Simulation summary

One Kr atom in low-density SiO<sub>2</sub> glass (energetically preferred site in one glass model, centered 3.49 Å from the nearest atom of the unperturbed network, closest approach Kr–O at 3.51 Å) was studied in rev-vdW-DF2 on r2SCAN+rVV10 geometries (remark: not checked against measurements; the glass is a bond-switching model), where its E<sub>sol</sub> (vs. free gas, < 0 if bound) equals -0.26 eV.
an extra K atom in amorphous Al2O3 (charge +1, Fermi level at mid-gap, mean over cells' lowest sites) was studied in HSE06 on r2SCAN geometries (remark: not checked against measurements; a learned potential made the glass; the glass settled further in some cells), where its E<sub>sol</sub> vs. isolated K atom equals -2.07 eV.
Ba_i in amorphous Si<sub>3</sub>N<sub>4</sub> (in the 0 charge state, mean over the most stable site of each cell) was studied in r2SCAN+rVV10 on r2SCAN geometries (remark: not checked against measurements; a learned potential made the glass; the guest binds to a flaw of the glass in some cells), where its E<sub>sol</sub> vs. bulk Ba equals -2.25 eV and its E<sub>sol</sub> vs. isolated Ba atom equals -4.45 eV.
Sb_i in amorphous Al<sub>2</sub>O<sub>3</sub> (charge state q = +4, electron chemical potential at midgap, average over the cells' most stable sites) was studied in r2SCAN+rVV10 on r2SCAN geometries (remark: not checked against measurements; a learned potential made the glass; charge or spin leaves the guest in some cells; an electronic state is unsure), where its E<sub>sol</sub> vs. bulk Sb equals 5.99 eV and its E<sub>sol</sub> vs. isolated Sb atom equals 3.20 eV.
Within PBEsol on r2SCAN geometries, one Pb interstitial in FSG (SiOF) with 7% F (in the 0 charge state, mean over the most stable site of each cell) (remark: not checked against measurements; the glass is a bond-switching model) is found to have an E<sub>sol</sub> vs. bulk Pb of 3.12 eV and an E<sub>sol</sub> vs. isolated Pb atom of -0.22 eV.
Within DFT-r2SCAN, Ru_i in amorphous HfAl<sub>2</sub>O<sub>5</sub> (charge state q = -1, electron chemical potential at midgap, average over the cells' most stable sites) (remark: not checked against measurements; a learned potential made the glass; the glass settled further in some cells) is found to have an E<sub>sol</sub> vs. bulk Ru of 4.56 eV and an E<sub>sol</sub> vs. isolated Ru atom of -1.72 eV.
B_i in amorphous Ta<sub>50</sub>Si<sub>20</sub>N<sub>30</sub> (optimized from starting points in the largest free-volume pockets, avg. over sites) was studied in DFT-r2SCAN (remark: not checked against measurements; a learned potential made the glass; the glass settled further at some sites), where its E<sub>sol</sub> vs. bulk B equals 0.39 eV.
Within DFT-r2SCAN, manganese at the molybdenum position (Mn<sub>Mo</sub>) in tetragonal dimolybdenum nitride (I4<sub>1</sub>/amd, #141) (remark: not checked against measurements; the host's order may not be its lowest; the perfect host can distort, which makes this less sure; may not be converged with the cell's size) is found to have a dissolution energy of Mn with elemental bulk Mn and Mo as reference states of -0.59 eV.
Within RPBE on r2SCAN geometries, In on W's site in WSi2 (I4/mmm) (remark: not checked against measurements; may not be converged with the cell's size) is found to have a dissolution energy of In with elemental bulk In and W as reference states of 5.22 eV.
Within DFT-r2SCAN, an extra Ge atom in amorphous SiO2 (charge +3, Fermi level at mid-gap, mean over cells' lowest sites) (remark: not checked against measurements; a learned potential made the glass; charge or spin leaves the guest in some cells) is found to have an E<sub>sol</sub> vs. bulk Ge of 8.47 eV and an E<sub>sol</sub> vs. isolated Ge atom of 4.59 eV.
Within RPBE on r2SCAN geometries, silver at the titanium position (Ag<sub>Ti</sub>) in hexagonal titanium diboride (P6/mmm, #191) (remark: not checked against measurements; may not be converged with the cell's size) is found to have a dissolution energy of Ag with elemental bulk Ag and Ti as reference states of 6.59 eV.
Within DFT-r2SCAN, an extra Cd atom in fluorosilicate glass (SiOF) with 7% F (charge +1, Fermi level at mid-gap, mean over cells' lowest sites) (remark: not checked against measurements; the glass is a bond-switching model) is found to have an E<sub>sol</sub> vs. bulk Cd of 1.68 eV and an E<sub>sol</sub> vs. isolated Cd atom of 0.61 eV.
Within r2SCAN on r2SCAN+rVV10 geometries, one CH4 molecule in organosilicate glass (SiCOH) with 25% of its bridges as Si-CH<sub>2</sub>-Si (Si<sub>32</sub>C<sub>16</sub>O<sub>48</sub>H<sub>32</sub> model) (most stable site in a single supercell, center 2.81 Å from the nearest unperturbed host atom, shortest guest–host distance d(H–H) = 2.49 Å) (remark: not checked against measurements; the glass is a bond-switching model) is found to have an E<sub>sol</sub> (vs. free gas, < 0 if bound) of -0.09 eV.
Ru_i in amorphous Al<sub>2</sub>SiO<sub>5</sub> (charge state q = +2, electron chemical potential at midgap, average over the cells' most stable sites) was studied in DD-PBE0 on r2SCAN geometries (remark: not checked against measurements; a learned potential made the glass), where its E<sub>sol</sub> vs. isolated Ru atom equals -2.48 eV.
One H2 molecule in amorphous Al2O3 (at one cell's lowest site, centred 2.46 Å from the nearest atom of the undisturbed glass, closest contact H to O 2.15 Å) was studied in rev-vdW-DF2 on r2SCAN+rVV10 geometries (remark: not checked against measurements; a learned potential made the glass), where its E<sub>sol</sub> (vs. free gas, < 0 if bound) equals 0.02 eV.
Within DFT-r2SCAN, an extra Al atom in amorphous SiOCN with 11% H (charge 0, mean over cells' lowest sites) (remark: not checked against measurements; the glass is a bond-switching model) is found to have an E<sub>sol</sub> vs. bulk Al of 0.86 eV and an E<sub>sol</sub> vs. isolated Al atom of -2.73 eV.
Within PBEsol on r2SCAN geometries, germanium at the nitrogen position (Ge<sub>N</sub>) in tetragonal dititanium nitride (P4<sub>2</sub>/mnm, #136) (remark: not checked against measurements) is found to have an E<sub>sol</sub>(Ge) vs. bulk Ge and N<sub>2</sub> of 6.14 eV.
a single In impurity atom in low-density glassy SiO<sub>2</sub> (in the 0 charge state, mean over the most stable site of each cell) was studied in DD-PBE0 on r2SCAN geometries (remark: not checked against measurements; the glass is a bond-switching model), where its E<sub>sol</sub> vs. isolated In atom equals -0.03 eV.
One F atom captured by the Al monovacancy in tetragonal titanium monoaluminide (P4/mmm, #123) (F uptake from HF with H<sub>2</sub> evolution, at a site bordered by 4 Ti, counting the cost of creating the vacancy by moving one Al to its elemental phase) was studied in DFT-r2SCAN (remark: not checked against measurements; run without spin, though r2SCAN would give the crystal moments), where its E<sub>sol</sub> (no ZPE) equals 1.81 eV and its ZPE-corrected solution energy equals 1.75 eV.
Molybdenum at the silicon position (Mo<sub>Si</sub>) in hexagonal tantalum disilicide (P6<sub>2</sub>22, #180) was studied in optB86b-vdW on r2SCAN geometries (remark: not checked against measurements), where its dissolution energy of Mo with elemental bulk Mo and Si as reference states equals 2.22 eV.
an extra Ga atom in hydrogenated amorphous carbon (a-C:H) with 36% H (charge +1, Fermi level at mid-gap, mean over cells' lowest sites) was studied in DFT-r2SCAN (remark: not checked against measurements; the glass is a bond-switching model; the glass settled further in some cells), where its E<sub>sol</sub> vs. bulk Ga equals 2.73 eV and its E<sub>sol</sub> vs. isolated Ga atom equals -0.11 eV.
Within RPBE on rescaled r2SCAN geometries, interstitial Cl in W (Im-3m) (most stable site, Cl next to 4 W, Cl taken from HCl with release of H2) (remark: not checked against measurements) is found to have an E<sub>sol</sub> (no ZPE) of 9.22 eV and an impurity solution energy after r2SCAN zero-point correction of 9.26 eV.
Within optB86b-vdW on r2SCAN geometries, Al on Mo's site in MoN (Pnma) (rich limits set by the pure elements or spontaneous vacancies, ignoring other compounds) (remark: not checked against measurements; the perfect host can distort, which makes this less sure) is found to have an Al impurity formation energy in the Mo-rich limit, referenced to bulk Al of -0.33 eV and an Al impurity formation energy in the N-rich limit, referenced to bulk Al of -1.41 eV.
Within DFT-r2SCAN, an extra Ca atom in organosilicate glass (SiCOH) with one methyl group to three Si (in the 0 charge state, mean over the most stable site of each cell) (remark: not checked against measurements; the glass is a bond-switching model) is found to have an E<sub>sol</sub> vs. bulk Ca of -0.41 eV and an E<sub>sol</sub> vs. isolated Ca atom of -2.51 eV.
Within DFT-r2SCAN, one F atom captured by the C monovacancy in cubic tantalum(IV) carbide (Fm-3m, #225) (F neighboring 6 Ta and 12 C, vacancy creation included, reference states: F<sub>2</sub>(g) for added F, elemental carbon for removed C) (remark: not checked against measurements) is found to have an E<sub>sol</sub> (no ZPE) of -1.69 eV and a ZPE-corrected solution energy of -1.69 eV.
One CH4 molecule in a-SiOCN containing 11 at.% H (Si<sub>40</sub>O<sub>40</sub>N<sub>18</sub>C<sub>10</sub>H<sub>14</sub> cell) (most stable site in a single supercell, center 2.6 Å from the nearest unperturbed host atom, shortest guest–host distance d(H–H) = 2.35 Å) was studied in r2SCAN on r2SCAN+rVV10 geometries (remark: not checked against measurements; the glass is a bond-switching model), where its E<sub>sol</sub> (vs. free gas, < 0 if bound) equals -0.11 eV.
Within r2SCAN+rVV10 on r2SCAN geometries, an extra Ru atom in OSG (SiCOH) in which one quarter of the bridges are CH<sub>2</sub> (charge state q = +1, electron chemical potential at midgap, average over the cells' most stable sites) (remark: not checked against measurements; the glass is a bond-switching model) is found to have an E<sub>sol</sub> vs. bulk Ru of 5.07 eV and an E<sub>sol</sub> vs. isolated Ru atom of -1.60 eV.
Zinc at the nickel position (Zn<sub>Ni</sub>) in orthorhombic nickel monosilicide (Pnma, #62) (rich conditions defined by equilibrium with the elemental solids or by vacancy formation energies falling to zero, other intermetallic or compound phases disregarded) was studied in DFT-r2SCAN (remark: not checked against measurements), where its Zn impurity formation energy in the Ni-rich limit, referenced to bulk Zn equals 2.28 eV and its Zn impurity formation energy in the Si-rich limit, referenced to bulk Zn equals 1.33 eV.
Na_i in amorphous WO<sub>3</sub> (charge state q = +1, electron chemical potential at midgap, average over the cells' most stable sites) was studied in HSE06 on r2SCAN geometries (remark: not checked against measurements; a learned potential made the glass), where its E<sub>sol</sub> vs. isolated Na atom equals -5.75 eV.
Within optB86b-vdW on r2SCAN geometries, molybdenum at an interstitial site (Mo<sub>i</sub>) in hexagonal Ti<sub>2</sub>AlC (P6<sub>3</sub>/mmc, #194) (remark: not checked against measurements) is found to have an impurity formation energy of Mo with μ_Mo = E<sub>bulk</sub>(Mo) of 2.16 eV.
One H2O molecule in a-SiO<sub>2</sub> (1 OH per 6 Si, Si<sub>36</sub>O<sub>75</sub>H<sub>6</sub> supercell) (energetically preferred site in one glass model, centered 2.56 Å from the nearest atom of the unperturbed network, closest approach O–H at 1.72 Å) was studied in r2SCAN on r2SCAN+rVV10 geometries (remark: not checked against measurements; the glass is a bond-switching model), where its E<sub>sol</sub> (vs. free gas, < 0 if bound) equals -0.56 eV.
Within PBEsol on r2SCAN geometries, Rh_i in amorphous TaB<sub>2</sub> (optimized from starting points in the largest free-volume pockets, avg. over sites) (remark: not checked against measurements; a learned potential made the glass) is found to have an E<sub>sol</sub> vs. bulk Rh of -0.36 eV.